Q: What does r2SCAN+rVV10 give for wurtzite Al0.75Sc0.25N with Si on 6.25% of the cation sites and compensating vacancies on 2.08% of the cation sites ((0001) film at +3% biaxial strain, one quasi-random Al32Sc12Si3N48 cell, uniform polarization reversal through the layered hexagonal structure) (remark: not checked against measurements)?
A: The polarization reversal barrier is 121.0 meV per formula unit, the reaction energy of polarization switching, E_final − E_initial, without dopant rearrangement is 1.4 meV per formula unit and the spontaneous polarization P_s (half the switched charge along c) is 98.3 μC/cm2.

Q: What does r2SCAN + dilute-defect thermodynamics give for a single additional Al atom in tetragonal CuAl2 (No. 140) (Cu-site kick-out, with the displaced Cu kept in the cell) (remark: not checked against measurements)?
A: The effective energy of formation of the defect at low temperature, stoichiometric crystal is 1.58 eV.

Task: estimate the HSE06 result for O_i–H_i in cubic Y2O3 (charge 0, spin 1/2, about C1 symmetry, nucleus: O with 4 Y at 2.25 to 2.30 Å, 2.77 Å from the atom with the most spin) (remark: this charge is never the stable one).
Answer: smallest-magnitude principal value of the ¹⁷O hyperfine tensor -1.23 MHz, ¹⁷O A-tensor eigenvalue of intermediate magnitude -1.29 MHz, oxygen-17 hyperfine interaction tensor eigenvalue farthest from zero -18.1 MHz and A_iso^core(¹⁷O) 4.58 MHz

Q: What does r2SCAN on HSE06 geometries give for Y_Zr–Al_Hf in HfZrO4 (No. 7) (polar orthorhombic phase, Hf and Zr in alternate (001) planes, charge -1, spin 1/2, about C1 symmetry, nucleus: O with 1 Al at 1.98 Å, 1 Hf at 2.05 Å and 1 Zr at 2.21 Å, 2.47 Å from the atom with the most spin) (remark: this charge is never the stable one)?
A: The ¹⁷O quadrupolar coupling constant C_Q is -1.60 MHz and the integrated spin magnetization in the atom's Voronoi volume is 0.137 electrons.

Q: What does r2SCAN with a full core hole give for an O atom (neighbours Ga at 1.81 Å (which has 4 O), Ga at 1.88 Å (5 O), In at 2.14 Å (6 O)) in amorphous In-Ga oxide (In:Ga = 1:2) (defect-free, quenched sample 6, 1 eV broadening, energy scale calibrated to ZnO's measured peak) (remark: not checked against measurements; a learned potential made the glass)?
A: The O K-edge XANES peak height (absolute cross section, peak 1 of 3) is 1.25 Mb, the peak absorption cross section at the oxygen K edge (2nd peak out of 3) is 0.65 Mb and the O K-edge XAS peak height (absolute cross section, 3rd of 3 peaks) is 0.78 Mb.

Q: What does r²SCAN give for interstitial H (charge +1) in amorphous indium gallium oxide with an atomic In:Ga ratio of 1:1 (remark: not checked against measurements; a learned potential made the glass; with the core hole its sign may differ; some sites include a lasting rearrangement of the glass)?
A: The 1σ spread of the initial-state O 1s core-level shift over 32 defect sites, each averaged over O within 4 Å of the defect excluding hydroxyl O, referenced to the same atoms without the defect is 0.07 eV.

Q: What does RPBE give for S diffusion along the Σ5 (310)[001] symmetric tilt grain boundary in fcc Rh (remark: the same calculation in r2SCAN missed its lab check)?
A: The segregation energy from the energetically most favorable site in bulk rhodium (negative if exothermic) is -1.65 eV.

Q: What does LAK on r2SCAN geometries give for an O atom (bonded to 4 In; 3.70 Å from the defect) at an O vacancy (charge +2; the missing O was bonded to 3 In; nearest metals In at 2.2 Å, In at 2.4 Å, In at 2.7 Å, Zn at 2.9 Å and In at 3.4 Å) in amorphous indium zinc oxide with an atomic In:Zn ratio of 5:1 (remark: such values missed their lab check; a learned potential made the glass)?
A: The ¹⁷O quadrupolar coupling constant C_Q is 1.25 MHz.

Q: What does r2SCAN with half a core hole give for an O atom (neighbours Zn at 1.91 Å (which has 4 O), Zn at 1.91 Å (4 O), Zn at 1.95 Å (4 O)) in amorphous gallium zinc oxide with an atomic Ga:Zn ratio of 1:2 (defect-free quenched configuration #4, spectral broadening 1 eV, measured ZnO peak used as the energy calibration standard) (remark: such values missed their lab check; a learned potential made the glass)?
A: The photon energy at which the O K-edge absorption cross section first reaches 0.25 Mb is 531.60 eV, the spectral centroid E_c of the oxygen K-edge absorption in the range 528 to 548 eV is 538.59 eV, the O K-edge XAS peak position (1st of 3 peaks) is 536.4 eV, the energy of the 2nd of 3 maxima in the oxygen K-edge X-ray absorption spectrum is 540.3 eV and the O K-edge photoabsorption peak location (no. 3 of 3) is 544.3 eV.

Task: estimate the PBEsol result for V_Be–Li_Be in bromellite (BeO) (in the most stable geometry along its diffusion pathway) (remark: the pair may not be bound; a rival form or path lies close; not checked against measurements).
Answer: algebraically smallest eigenvalue of P_ij, the elastic dipole tensor, in the -3 charge state with E_F at the valence-band edge (positive if the crystal expands) 0.8 eV, middle principal elastic dipole moment at charge -3, Fermi level at VBM (sign convention: positive expands the crystal) 22.7 eV and largest elastic dipole eigenvalue at charge -3, Fermi energy at the valence-band maximum (positive if the lattice expands) 23.5 eV

Task: estimate the harmonic transition-state theory on RPBE//rev-vdW-DF2 result for CH3CH2OH* dissociation to CH2CH2OH* + H* on O/Mo(110) with 10.7 O atoms/nm² (in-plane cell area 1.12 nm²) (remark: the layer has a lower arrangement that the search missed; the layer rearranges into a higher form than its reference, and a lower one may exist; any barrier to entering the layer is left out).
Answer: log10 of the unblocked reaction probability per gas-surface encounter at 300 °C (no blocking by the layer) -14.0

Task: estimate the r2SCAN with semicore states result for a Ga atom (bonded to 4 O at 1.82 to 1.90 Å) (the 3rd highest in coupling of 3 such) in amorphous indium gallium oxide with an atomic In:Ga ratio of 1:5 (defect-free, melt-quenched sample 8) (remark: such values missed their lab check; a learned potential made the glass).
Answer: NQCC C_Q for Ga-71 14.0 MHz

Q: What does HSE06-D3(BJ)//r2SCAN+rVV10 give for the etch step SOCl2(g) → Cl (on 1 Si) + SOCl (on 1 N and 1 Si) (SOCl2 breaking its S-Cl bond) on bare β-Si3N4(0001) (1.50 nm² cell) (remark: a lower product lies off this path; the surface is metastable, as it has a lower form)?
A: The calculated E_g of the thin slab with adsorbed products, surface states included is 2.58 eV.

Task: estimate the LAK on r2SCAN geometries result for the P-4m2 phase of Si3Ge with tellurium substituted for 0.694% of its silicon atoms (2.5×10²⁰ dopants per cm³) (ordered alloy, periodic neutral dopants, site beside 2 Si and 2 Ge, undoped r2SCAN lattice, site symmetry mm2, no SOC) (remark: not checked against measurements; another form is close in energy, and other methods may prefer it; its carriers are neither clearly free nor bound).
Answer: magnetic moment per impurity atom 0.58 Bohr magnetons, atom-resolved magnetic moment M(Te) 0.01 Bohr magnetons and contribution of Te's neighbours to the magnetic moment 0.16 Bohr magnetons

Task: estimate the r²SCAN result for Cr_i–Zn_Si in Si (spin magnetic moments of 3 and 4 μB in charge states +1 and 0, respectively) (remark: such energies were too low in their lab check).
Answer: vertical transition energy for radiative electron capture, initial charge state +1 0.42 eV, vertical absorption energy for exciting an electron from the defect at charge 0 to the conduction band 0.55 eV, E_em^vert (h⁺ capture, initial q = 0) 0.22 eV and vertical excitation energy from the VBM to the defect level, initial charge state +1 0.36 eV

Q: What does optB88-vdW//rev-vdW-DF2 give for the reaction Ni(tmeda)Cl2* → Ni(CH3N(CH3)CH2CHN(CH3)CH3)Cl2* + H* on Al/Ni-terminated NiAl(110) precovered with 5.5 C2H5 per nm² (1.64 nm² cell, tmeda: tetramethylethylenediamine) (remark: the same calculation in rev-vdW-DF2 missed its lab check on clean surfaces' barriers; the layer has a lower arrangement that the search missed; the layer rearranges into a higher form than its reference, and a lower one may exist; the search may have missed a lower arrangement of the layer; the barrier may be too low, as DFT didn't follow the whole path; only an estimate, as no saddle converged)?
A: The transition-state energy relative to the adsorbed reactant is 2.78 eV, the energy of the activated complex relative to the reactant in the gas phase is 1.55 eV and the transition-state destabilisation relative to the clean surface, both energies referenced to the gas (positive = less stable) is 1.03 eV.

Task: estimate the detailed balance with unit sticking on r2SCAN+rVV10//rev-vdW-DF2 result for vtms adsorbed on Al/Cu-terminated η2-CuAl(001) (axes b < c < a) (vtms: vinyltrimethylsilane, SiC5H12) (remark: the same calculation in rev-vdW-DF2 missed its lab check on binding energies).
Answer: log10 of the desorption rate constant in s⁻¹ at 200 °C 0.7, log10 of the desorption rate constant in s⁻¹ at 300 °C 3.7 and log10 of the desorption rate constant in s⁻¹ at 400 °C 5.8

Q: What does RPBE on r2SCAN geometries give for a PKA on the Se sublattice of WSe2 (2H, PKA with 3 W neighbours, 150 atoms, T = 0 K, r2SCAN+rVV10 lattice, ≈3° from one bond vector, heading into that neighbour, 3° from the closest bond vector, θ_c = 46°, passing 0.1 Å from the W atom 2.5 Å ahead, one run with E_PKA = 35.7 eV) (remark: not checked against measurements)?
A: The E_stored (relaxed defect configuration) is 9.01 eV.

Task: estimate the PBEsol on rescaled r2SCAN geometries result for a C_i center in tetragonal RuO2 (No. 136) (another low-energy site, C next to 3 O, host Ru displaced off lattice sites, 1.12 Å from the nearest ideal Ru site) (remark: not checked against measurements; run without spin, though r2SCAN would give the crystal moments).
Answer: E − E_ref (no ZPE, ref. = most stable site in r2SCAN, with C adjacent to 4 O) -0.02 eV

Task: estimate the r2SCAN on r2SCAN+rVV10 geometries result for a surface Si atom (bonded to 2 Si and Ge, and to O of the adsorbate; 0.7 Å below the adsorbate-free surface's top heavy atom) beside intact adsorbed H2O2 on clean p(2×2)-reconstructed Si0.5Ge0.5(100) surface with asymmetric dimers (adsorbed at an areal density of 0.82/nm²) (remark: one random arrangement of the alloy; at best metastable, as a reacted form is lower).
Answer: Bader effective charge of silicon in the ground state 0.24 e and Si Bader charge (core-hole state, incl. hole charge) -0.46 e

Task: estimate the LDA result for antipolar orthorhombic (Pbca) Hf0.5Zr0.5O2 with Y on 3.12% of the cation sites and H on 1.56% of the anion sites (stress-free, one quasi-random Zr16Hf15YO63H cell) (remark: not checked against measurements).
Answer: energy relative to the polar orthorhombic Pca2_1 phase -13.0 meV per formula unit

Q: What does transition-state theory with Eckart tunneling on PBE0-D3(BJ)//ωB97X-D3(BJ) give for the gas-phase protolysis Rh(CH2CHCH2)(CO)2 + CH3SH → Rh(CH3S)(CO)2 + CH3CHCH2 (remark: the same calculation in ωB97M-V missed its lab check on rates)?
A: The log10 rate constant (cm3 molecule-1 s-1, 100 °C, high-P limit) is -17.5, the log10 rate constant (cm3 molecule-1 s-1, 200 °C, high-P limit) is -16.9, the log10 rate constant (cm3 molecule-1 s-1, 300 °C, high-P limit) is -16.5 and the log10 rate constant (cm3 molecule-1 s-1, 400 °C, high-P limit) is -16.2.

Q: What does r2SCAN+rVV10//rev-vdW-DF2 give for the elementary step CH3C(CH3)NH* + * → CH3C(CH3)N* + H* on Ni2Al3(10-11) with Al termination (remark: the same calculation in rev-vdW-DF2 missed its lab check; the surface itself rearranges)?
A: The transition-state energy relative to the adsorbed reactant is 1.64 eV and the energy of the activated complex relative to the reactant in the gas phase is -0.76 eV.

Q: What does rev-vdW-DF2 give for cyclo[C(CH2CH2)CHCHCHCH]* → cyclo[C(CHCH2)CHCHCHCH]* + H* on Al/Ru-terminated RuAl(110) (remark: not checked against measurements)?
A: The energy change of the surface reaction, each species adsorbed on its own is -0.67 eV.

Task: estimate the PBEsol (partly with r2SCAN force constants) + T-matrix and Boltzmann transport result for a Ti_i center in cubic BN (No. 216) (uncharged defects, concentration 1×10^20 cm^-3) (remark: the same calculation in r2SCAN missed its lab check; from a small supercell, whose images affect the defect strongly).
Answer: lattice thermal conductivity κ_L at room temperature for a boundary mean free path of 20 nm 48.0 W/m-K, lattice thermal conductivity κ_L at room temperature for a boundary mean free path of 100 nm 97.8 W/m-K and lattice thermal conductivity κ_L at room temperature for a boundary mean free path of 1000 nm 161 W/m-K

Q: What does DD-PBE0 on HSE06 geometries give for Ta_Hf–La_Hf in monoclinic HfO2 (No. 14) (charge -1, spin 1/2, about C1 symmetry, nucleus: O with 3 Hf at 2.07 to 2.34 Å, 1 Ta at 2.25 Å and 1 O at 2.38 Å, 2.25 Å from the atom with the most spin)?
A: The isotropic part of the ¹⁷O hyperfine tensor is 0.11 MHz, the anisotropic part b of the ¹⁷O hyperfine interaction (A∥ = a_iso + 2b) is -3.53 MHz and the integrated spin magnetization in the atom's Voronoi volume is 0.037 electrons.

Task: estimate the harmonic transition-state theory on r2SCAN+rVV10//rev-vdW-DF2 result for the reaction Ta(CH3O)5(NH3)* → Ta(CH3O)5* + NH3* on N-terminated ε-TaN(10-11) (remark: the same calculation in rev-vdW-DF2 missed its lab check on barriers).
Answer: log10 of the forward rate coefficient in s⁻¹ at 200 °C 12.1, log10 of the forward rate coefficient in s⁻¹ at 300 °C 12.4, log10 of the forward rate coefficient in s⁻¹ at 400 °C 12.7 and log₁₀(k_−1/s⁻¹), reverse step, per site with θ = 1 for each reacting adsorbate, T = 300 °C -0.7

Task: estimate the r²SCAN result for Mg at the coincidence interface of Mo(110) with Ta-terminated WC-type TaN(0001) (one solute atom per 1.05 nm², matched at 15:14 surface cells, rotated by 0.4°, TaN strained by 1.4% and -0.7%) (remark: not checked against measurements; an idealized interface, with no sites tried inside the TaN; the host has moments that may be an artifact).
Answer: free-surface segregation energy of a substitutional solute in molybdenum, segregated to the Mo fracture surface (negative if bound) -1.28 eV

Q: What does PBEsol give for the band of the O-H stretch of OH bonded to Si (one mode per cell) at the reacting site before the step Hf-O-H* + ZrCl4 → Hf-O-ZrCl3* + HCl (earlier: HfCl4 binds at O-H and loses Cl as HCl, then H2O replaces the grafted group's Cl with OH, releasing HCl (three times)) on α-cristobalite SiO2(101) slab bearing 4.9 single silanols (≡Si-OH) per square nanometer of surface (in-plane cell area of 1.6 nm²)?
A: The mean bond length ⟨r⟩ of the stretching bonds is 0.975 Å.

Task: estimate the r²SCAN result for Ti-doped 3C-SiC (F-43m) with 3.12% of the C sites substituted (1.5×10²¹ cm⁻³) (periodic doping, neutral charge state, lattice vectors held at pristine r2SCAN values, 3m symmetry at the dopant, SOC off) (remark: not checked against measurements).
Answer: calculated mean energy of the second-lowest impurity band in the gap above the valence band edge 1.86 eV, calculated lower edge of the second-lowest in-gap impurity band relative to the valence band maximum 1.45 eV, calculated E_top of the second-lowest in-gap impurity band − E_VBM 2.00 eV, occupancy of the second-lowest band of impurity states in the forbidden gap 100 %, Ti site projection of the second-lowest in-gap defect band 43 % and titanium-neighbour weight of the 2nd-lowest impurity band in the gap 22 %

Task: estimate the optB88-vdW//rev-vdW-DF2 result for the reaction SiHCl3* → SiCl3* + H* on Si-terminated tetragonal MoSi2(112) precovered with 8.1 Cl per nm² (1.24 nm² cell) (remark: the same calculation in rev-vdW-DF2 missed its lab check on clean surfaces' barriers; the surface itself rearranges; the layer has a lower arrangement that the search missed; the layer rearranges into a higher form than its reference, and a lower one may exist; may include a further rebuilding of the surface).
Answer: transition-state energy relative to the adsorbed reactant 2.49 eV

Q: What does r2SCAN on HSE06 geometries give for V_P–N_P in GaP (charge 0, spin 1/2, about C1 symmetry, nucleus: P with 4 Ga at 2.34 to 2.44 Å, 2.44 Å from the atom with the most spin) (remark: this charge is never the stable one)?
A: The integrated spin magnetization in the atom's Voronoi volume is 0.068 electrons.